Computed values

- TlTcCl₄ (#2): r2SCAN+rVV10 shifted to the HSE06 gap refractive index at long wavelengths 2.23, electronic permittivity 4.95, refractive index at 589 nm 2.43, birefringence at long wavelengths 0.156, birefringence at 589 nm 0.279, onset of direct absorption at 1 per μm 2.39 eV
- KVO₂F₂ (#11): r2SCAN shifted to the HSE06 gap refractive index at long wavelengths 1.85, electronic permittivity 3.42, refractive index at 589 nm 1.92, birefringence at long wavelengths 0.368, birefringence at 589 nm 0.467, Abbe number 15
- In2PaI4Cl2 (C2/m): r2SCAN+rVV10 shifted to the HSE06 gap refractive index at long wavelengths 2.07, electronic permittivity 4.27, refractive index at 589 nm 2.13, birefringence at long wavelengths 0.071, birefringence at 589 nm 0.085, Abbe number 22
- Ge₂MoF₈ (#2): r2SCAN+U+rVV10 shifted to the HSE06 gap refractive index at long wavelengths 1.75, electronic permittivity 3.05, refractive index at 589 nm 1.79, birefringence at long wavelengths 0.100, birefringence at 589 nm 0.118, onset of direct absorption at 1 per μm 3.25 eV
- Zr₂Ni₂AlBi (#122): r2SCAN shifted to the HSE06 gap refractive index at long wavelengths 4.62, electronic permittivity 21.4, refractive index at 589 nm 4.73, birefringence at long wavelengths 0.027, birefringence at 589 nm 0.242, onset of direct absorption at 1 per μm 0.80 eV
- CuScSe₂ (#10): r2SCAN shifted to the HSE06 gap refractive index at long wavelengths 3.09, electronic permittivity 9.52, refractive index at 589 nm 4.07, birefringence at long wavelengths 0.052, birefringence at 589 nm 0.287, onset of direct absorption at 1 per μm 1.85 eV
- Fe₃Cr₂Sb(PO₄)₆ (#1): r2SCAN+U shifted to the HSE06 gap refractive index at long wavelengths 1.79, electronic permittivity 3.22, refractive index at 589 nm 1.64, birefringence at long wavelengths 0.105, birefringence at 589 nm 0.313, onset of direct absorption at 1 per μm 1.75 eV
- brownmillerite-type Ca₂FeGaO₅: r2SCAN+U shifted to the HSE06 gap refractive index at long wavelengths 1.95, electronic permittivity 3.81, refractive index at 589 nm 2.01, birefringence at long wavelengths 0.061, birefringence at 589 nm 0.075, Abbe number 22
- SnAs₄Se₇ (#164): r2SCAN+rVV10 shifted to the HSE06 gap refractive index at long wavelengths 5.61, electronic permittivity 31.5, refractive index at 589 nm 6.47, birefringence at long wavelengths 0.450, birefringence at 589 nm 1.859, onset of direct absorption at 1 per μm 0.72 eV
- BiNiTaO6 (P42nm): r2SCAN+U shifted to the HSE06 gap refractive index at long wavelengths 2.31, electronic permittivity 5.33, refractive index at 589 nm 2.46, birefringence at long wavelengths 0.171, birefringence at 589 nm 0.179, onset of direct absorption at 1 per μm 2.75 eV
- La2GeO4(CO3) (P-1): r2SCAN shifted to the HSE06 gap refractive index at long wavelengths 1.83, electronic permittivity 3.35, refractive index at 589 nm 1.85, birefringence at long wavelengths 0.079, birefringence at 589 nm 0.082, Abbe number 52
- Ca₆Si₆O₁₇(OH)₂ (#2): r2SCAN shifted to the HSE06 gap refractive index at long wavelengths 1.58, electronic permittivity 2.51, refractive index at 589 nm 1.60, birefringence at long wavelengths 0.008, birefringence at 589 nm 0.008, Abbe number 69; vs measured: Ca6Si6O17(OH)2 (xonotlite): refractive index = 1.583 (at 589 nm, single listed index), size of the birefringence = 0.01 (single crystal, at 589 nm)
- Na₃Sc₃USe₈ (#166): r2SCAN+rVV10 shifted to the HSE06 gap refractive index at long wavelengths 2.44, electronic permittivity 5.94, refractive index at 589 nm 2.71, birefringence at long wavelengths 0.256, birefringence at 589 nm 0.563, onset of direct absorption at 1 per μm 2.15 eV
- BaCeCuSe₂S (#63): r2SCAN+rVV10 shifted to the HSE06 gap refractive index at long wavelengths 2.34, electronic permittivity 5.46, refractive index at 589 nm 2.44, birefringence at long wavelengths 0.065, birefringence at 589 nm 0.077, onset of direct absorption at 1 per μm 3.02 eV
- Rb2BiUTe4 (P2/m): r2SCAN+rVV10 shifted to the HSE06 gap refractive index at long wavelengths 2.75, electronic permittivity 7.55, refractive index at 589 nm 2.64, birefringence at long wavelengths 0.367, birefringence at 589 nm 0.172, onset of direct absorption at 1 per μm 1.50 eV
- In₃SbSe₆ (#11): r2SCAN+rVV10 shifted to the HSE06 gap refractive index at long wavelengths 3.52, electronic permittivity 12.4, refractive index at 589 nm 4.06, birefringence at long wavelengths 0.344, birefringence at 589 nm 0.660, onset of direct absorption at 1 per μm 1.41 eV